Simulation summary

When CaMg2As2 (P-3m1) is calculated with r2SCAN meta-GGA, the formation energy is -1.14 eV/atom.
We ran r2SCAN meta-GGA on Na2WO4 (Fd-3m) and found that its formation energy is -2.34 eV/atom. In the lab, it shows a formation enthalpy of -1547 kJ/mol.
We ran r2SCAN+rVV10 on MAB phase Mo2AlB2 (Cmmm) and found that its formation energy is -0.48 eV/atom.
When ZrRu2SiC (Cmcm) is calculated with r2SCAN meta-GGA, the formation energy is -0.57 eV/atom.
We ran r2SCAN meta-GGA on Ag3RhCl6 (R3) and found that its formation energy is -0.71 eV/atom.
When PaOs (Pm-3m) is calculated with DFT (PBE), the formation energy is -0.18 eV/atom.
We ran r2SCAN+rVV10 on CeZr2Sb (Cmcm) and found that its formation energy is -0.69 eV/atom.
We ran r2SCAN+rVV10 on SrSnAs2 (P2/m) and found that its formation energy is -0.60 eV/atom.
When La2YGaO6 (R-3) is calculated with r2SCAN meta-GGA, the formation energy is -3.31 eV/atom.
When RbAuCl3 (C2/m) is calculated with HSE06 hybrid DFT, the formation energy is -1.11 eV/atom.
When NbRhP (Pnma) is calculated with r2SCAN meta-GGA, the formation energy is -0.97 eV/atom.
When Ba2AcNbO6 (R-3) is calculated with r2SCAN meta-GGA, the formation energy is -3.25 eV/atom.
When Pt6Tl2P (I4/mmm) is calculated with r2SCAN meta-GGA, the formation energy is -0.22 eV/atom.
We ran r2SCAN meta-GGA on MnAu4 (I4/m) and found that its formation energy is -0.20 eV/atom.
When CsPdSi (C2/m) is calculated with r2SCAN+rVV10, the formation energy is -0.39 eV/atom.
When Co2ZrPb (Fm-3m) is calculated with r2SCAN meta-GGA, the formation energy is -0.10 eV/atom.